Calculated properties

schreibersite (Fe3P) / LDA / magnetic moment per atom 1.11 μB/atom; vs measured: saturation moment per atom 1.44 μB (saturation, extrapolated)
CrF3 (space group R-3c) / MS2 (remark: in its own antiferromagnetic order) / magnetic moment per atom 0.00 μB/atom